When the surface reaction MoNF$_2$(ads) → MoF$_2$(ads) + N(ads) on the Mo/N termination of β-Mo$_2$N(001) is calculated with rev-vdW-DF2 (remark: this method missed its lab check; the saddle has no imaginary mode on a rigid slab; the barrier may be too low, as DFT didn't follow the whole path), the activation barrier from the adsorbed reactant is 1.19 eV.

When the reaction Ga (adatom) + Ge (top layer) → Ga (top layer) + Ge (adatom) (an adatom's exchange into the top layer) on 2×1 reconstruction of the clean Ge(001) surface (2.56 nm² cell) is calculated with RPBE//r2SCAN+rVV10 (remark: not checked against measurements), the reaction energy is 0.36 eV.

We ran r2SCAN on HSE06 geometries on the Cr–C complex (Cr$_{\mathrm{i}}$–C$_{\mathrm{Si}}$) in c-Si (charge 0, spin 2, about Cs symmetry, nucleus: Si with 4 Si at 2.35 to 2.38 Å, 5.02 Å from the atom with the most spin, mean of 2 alike) (remark: the isotropic part lacks core polarization) and found that its isotropic ²⁹Si hyperfine coupling a is -6.69 MHz and its axial ²⁹Si hyperfine coupling b (A∥ = a + 2b) is -0.45 MHz.

We ran PBE0-D3(BJ)//ωB97X-D3(BJ) on the gas-phase dissociation NbEtF4 → NbEtF3 + F (remark: not checked against measurements) and found that its bond dissociation energy at 0 K is 5.24 eV.

We ran HSE06 on a single F-for-O substitution in an amorphous oxide with cation composition In:Ga:Zn = 5:1:3 (at an O site originally bonded to Zn at 1.91 Å, Zn at 1.98 Å, In at 2.16 Å, In at 2.23 Å) (remark: a learned potential made the glass; not checked against measurements; one site in one model) and found that its reaction energy of filling the O vacancy (negative if favourable) (from ½F2, charge 0 when empty and +1 when filled, Fermi level at the conduction band minimum) is -4.41 eV and its reaction energy of filling the O vacancy (negative if favourable) (from ½F2, charge +2 when empty and +1 when filled, Fermi level at the conduction band minimum) is -3.76 eV.

We ran RPBE//r2SCAN+rVV10 on an inhibitor layer of pyridine (bound by pyridine → C5H4N* + ½ H2) on bare TiN(100) slab (1.78 nm² cell) (remark: r2SCAN+rVV10 missed its lab check on layers' densities and losses; its electronic state is in doubt) and found that its reaction energy per added molecule (from 3.4 to 3.9 per nm²) is 0.51 eV, its reaction energy per added molecule (from 3.9 to 4.5 per nm²) is 1.82 eV and its reaction energy per added molecule (from 4.5 to 5 per nm²) is 2.19 eV.

When a 5-atom Cu cluster on bare RuAl(110) (lowest form found, unreacted with the surface) is calculated with RPBE (remark: the same calculation in r2SCAN+rVV10 missed its lab check), the binding energy per atom against isolated adatoms (positive if bound) is 0.24 eV, the energy to detach one atom as an isolated adatom is 0.40 eV, the energy per atom relative to the bulk metal is 0.12 eV, the binding energy per atom against free atoms (positive if bound) is 2.92 eV and the energy to split into adsorbed clusters of 3 and 2 atoms is 0.53 eV.

We ran PBEsol ΔSCF on r2SCAN+rVV10 geometries on a surface O atom (bonded to Si, and to Hf of the adsorbate; 0.3 Å below the adsorbate-free surface's top heavy atom) beside the adsorbed product of the step O-H* + HfBr4 → O-HfBr3* + HBr on α-cristobalite SiO2(101) with 4.9 single silanols per nm² (coverage 0.61 per nm²) (remark: its lab check passed, but had no case like this; the product may have lower forms) and found that its core-level O 1s binding energy (from the vacuum level of the adsorbate-free surface, calibrated to one measured line) is 537.24 eV and its core-level O 1s binding-energy shift (relative to the substrate's own line) is -0.70 eV.

We ran scalar-relativistic r2SCAN on an isolated Br⁰–In⁰ atom pair (lowest electronic state found, classical scattering by the repulsive part of the potential, Br striking In at rest, by laboratory energy) (remark: not checked against measurements) and found that its nuclear stopping cross section (at 170 eV) is 397 eV Å², its nuclear stopping cross section (at 509 eV) is 756 eV Å², its nuclear stopping cross section (at 1696 eV) is 1420 eV Å² and its nuclear stopping cross section (at 5088 eV) is 2220 eV Å².

When the recoil ejection of F from the surface of fluorinated α-Al2O3(0001), with 15.3 bridging F per nm² (kick along the outward normal to the F atom, which has 2 F-Al bonds to the surface and is outermost, 1.37 nm² cell at 0 K, one trajectory after a recoil of 9.357 eV) is calculated with r2SCAN molecular dynamics, the rise of the F (at 63.84 fs) is 3.56 Å.

We ran r2SCAN+rVV10 on polar orthorhombic (Pca21) ZrO2 with La on 6.25% of the cation sites and compensating vacancies on 1.56% of the O sites (stress-free, one quasi-random Zr30La2O63 cell) and found that its density is 6.039 g/cm³ and its effective polar phonon frequency is 292 cm-1.

We ran ωB97X-D3(BJ) on gaseous SeF3⁺ (singlet, cation of: selenium trifluoride) and found that its harmonic wavenumber (mode 1 of 6 in ascending order) is 291 cm-1, its harmonic wavenumber (mode 2 of 6 in ascending order) is 293 cm-1, its harmonic wavenumber (mode 3 of 6 in ascending order) is 371 cm-1, its harmonic wavenumber (mode 4 of 6 in ascending order) is 827 cm-1, its harmonic wavenumber (mode 5 of 6 in ascending order) is 828 cm-1 and its harmonic wavenumber (mode 6 of 6 in ascending order) is 848 cm-1.

When a C atom (bonded to O and Mo, and to Ir of the surface; one of 3 alike) of intact adsorbed Mo(CO)6 on pristine Ir(111) (coverage 0.98 per nm²) is calculated with r2SCAN on r2SCAN+rVV10 geometries (remark: at best metastable, as a reacted form is lower), the Bader charge of C (ground state) is 0.83 e, the Bader charge of C (with the core hole, counting its charge) is 0.13 e, the adsorbate's gain of Bader electrons with the core hole (which overstates the charge transfer) is 1.05 and the range of the initial-state C 1s shifts over the like atoms (highest less lowest) is 0.12 eV.

We ran PBE0-D3(BJ)//ωB97X-D3(BJ) on the reaction PH$_2$(SH)(g) → PH$_2$(g) + SH(g) (remark: not checked against measurements) and found that its bond dissociation energy at 0 K is 2.80 eV.

When Co on B's site in zinc-blende BP (space group F-43m) (charge +1, 1 unpaired electron, no free-carrier scattering, 1e20 defects/cm³) is calculated with HSE06 (partly with r2SCAN force constants) + T-matrix and Boltzmann transport (remark: the same calculation in r2SCAN missed its lab check on dopants that give free carriers; leaves out scattering by the defect's spin or reorientation; rough, as its spin state depends on the k-points), the lattice thermal conductivity at 200 K is 137 W/(m K), the lattice thermal conductivity at 400 K is 82.8 W/(m K) and the lattice thermal conductivity at 600 K is 64.6 W/(m K).

We ran HSE06 on r2SCAN geometries on an O atom (bonded to 2 Ga and 1 Zn at 1.82 to 1.92 Å) in a-InGaZnO (In:Ga:Zn = 1:3:2) (defect-free, quenched sample 3) (remark: such values missed their lab check; a learned potential made the glass) and found that its quadrupole coupling C_Q of ¹⁷O is 5.13 MHz.

When an In atom (with a share of the trapped electrons; neighbours O at 2.11, 2.11, 2.17 and 2.22 Å; nearest metal In at 3.11 Å; 1.99 Å from the defect) at an O vacancy (charge 0; the missing O was bonded to 4 In; nearest metals In at 2.0 Å, In at 2.0 Å, In at 2.4 Å, In at 2.7 Å and In at 4.0 Å) in amorphous-phase In$_2$O$_3$ is calculated with LAK ΔSCF on r2SCAN geometries (remark: not checked against measurements; a learned potential made the glass; it may ionize in a larger cell), the core-level In 3d binding-energy shift (relative to its element's mean in the defect-free film) is -0.47 eV.

We ran r2SCAN-D4//ωB97X-D3(BJ) on the gas-phase diatomic CoF dissociating to Co + F (remark: not checked against measurements; a ground state's spin is unsure) and found that its bond dissociation energy at 0 K is 4.69 eV.

We ran r2SCAN on Co substituting for Si at the coincidence interface of Si-terminated CoSi2(111) with N-terminated wurtzite AlN(000-1) (substituting on the most open Si site, one antisite atom per 1.10 nm², matched at 9:13 surface cells, rotated by 13.9°, AlN strained by 0.7% and 0.7%) (remark: not checked against measurements; an idealized interface, with no sites tried inside the AlN; the antisite atom relaxes over 1 Å off that site) and found that its segregation energy from a substitutional site in bulk CoSi2 (negative if bound) is 0.67 eV.

When Ta (space group Im-3m, No. 229) (in tension along [100], other stresses relaxed) is calculated with PBEsol (remark: not checked against measurements), the engineering tensile strain at the peak stress is 16.7 %.

We ran ωB97M-V//ωB97X-D3(BJ) on gaseous Si(SH)3 (name: tris(sulfanyl)silicon) and found that its change in the cation's energy on relaxing from the neutral's geometry is -1.09 eV and its change in the anion's energy on relaxing from the neutral's geometry is -0.86 eV.

We ran r2SCAN+rVV10 on the removal of one surface atom as RuF5(g) on initially bare Ru(0001), after adsorbing 7.9 F per nm² (0.76 nm² cell) (remark: not checked against measurements; an upper bound) and found that its removal energy (at the easiest site found, with any ligands taken from the surface) is 7.56 eV.

When Hf$_{0.5}$Zr$_{0.5}$O$_2$:Ti (Pca2₁, Ti on 6.25% of cation sites) ((001) film at -3% biaxial strain, one quasi-random Hf15Zr15Ti2O64 cell, uniform polarization reversal with oxygen crossing the cation planes, through Pbcm) is calculated with r2SCAN+rVV10 (remark: this method missed its lab check; real films switch at far lower fields), the intrinsic coercive field from the path's steepest slope (forward) is 15.4 MV/cm and the intrinsic coercive field from the path's steepest slope (backward) is 15.4 MV/cm.

We ran HSE06 on r2SCAN geometries on an extra Ru atom in phosphosilicate glass with one P to eight Si (charge +1, Fermi level at mid-gap, mean over cells' lowest sites) (remark: not checked against measurements; the glass is a bond-switching model) and found that its solution energy (against a free Ru atom) is -1.87 eV.

When Si-substituted GaN (P63mc, Ga-site dopant fraction 2.08%, dopant density 9.2×10²⁰ cm⁻³) (periodic array of neutral dopants, at the undoped r2SCAN lattice, no spin-orbit coupling) is calculated with HSE06 on r2SCAN geometries (remark: not checked against measurements), the dopant scattering potential for electrons (rms matrix element times cell volume, between states 0.61 Å⁻¹ apart and 1.21 eV from the band edge) is 27 eV Å³.

When a Zn atom (bonded to 4 O at 1.91 to 2.03 Å) (the 2nd highest in coupling of 3 such) in a-InZnO (In:Zn = 1:1) (defect-free, quenched sample 1) is calculated with LAK on r2SCAN geometries (remark: such values missed their lab check; a learned potential made the glass), the quadrupole coupling C_Q of ⁶⁷Zn is 11.5 MHz.

When the Σ21 (4-21)[11-2] symmetric tilt grain boundary in fluorite CoSi2 is calculated with r2SCAN (remark: not checked against measurements; may include another fault beside the boundary; a lower structure may exist; may depend on the cell's size), the work of separation is 3.19 J/m².

When a Ga atom (bonded to 5 O; to 6 O without the defect; 2.09 Å from the defect) at an O vacancy (charge +2; the missing O was bonded to 3 In and 1 Ga; nearest metals Ga at 2.1 Å, In at 2.2 Å, In at 2.6 Å, In at 2.6 Å and Ga at 3.3 Å) in amorphous In-Ga oxide (In:Ga = 2:1) is calculated with LAK on r2SCAN geometries (remark: such values missed their lab check; a learned potential made the glass), the quadrupole coupling C_Q of ⁷¹Ga is -16.4 MHz.

When the complexation equilibrium [Ni(H$_2$O)$_6$]²⁺ + CH$_3$S⁻ ⇌ [Ni(CH$_3$S)(H$_2$O)$_5$]⁺ + H$_2$O in water (ligand, in any protonation state: methanethiolate) is calculated with LC-ωPBE-D3(BJ)/SMD//B3LYP-D4 with no outer waters (remark: the same calculation in ωB97M-V/SMD missed its lab check; the method's mean absolute error on like measurements is 8.8 log units), the log10 of the binding constant at 25 °C is 15.8.

We ran DD-PBE0 on HSE06 geometries on an Au dopant on a Si site in β-N$_4$Si$_3$ (space group P6$_3$/m, No. 176) (charge -2, spin 1/2, about C1 symmetry, nucleus: Si with 4 N at 1.65 to 1.75 Å, 3.17 Å from the atom with the most spin) (remark: the isotropic part lacks core polarization) and found that its isotropic ²⁹Si hyperfine coupling a is 3.93 MHz and its axial ²⁹Si hyperfine coupling b (A∥ = a + 2b) is -0.63 MHz.

When the Br⁻ + ReO$_2$⁺ ion-pair channel of gas-phase ReO$_2$Br under electron impact is calculated with r2SCAN-D4//ωB97X-D3(BJ) (remark: not checked against measurements; a ground state's spin is unsure), the thermochemical threshold energy at 0 K is 10.06 eV.

When P hopping between interstitial positions in zinc blende AsGa (path: the lowest for long-range travel, charge -1) is calculated with PBEsol (remark: the same calculation in r2SCAN missed its lab check), the migration volume (positive if pressure raises the barrier) is 3.3 Å³, the slope of the migration barrier with tensile biaxial strain in the (001) plane (minimum over orientations) is -39 meV/%, the slope of the migration barrier with tensile biaxial strain in the (001) plane (maximum over orientations) is 30 meV/%, the slope of the migration barrier with tensile strain under uniaxial stress along [110] (minimum over orientations) is -36 meV/% and the slope of the migration barrier with tensile strain under uniaxial stress along [110] (maximum over orientations) is 65 meV/%.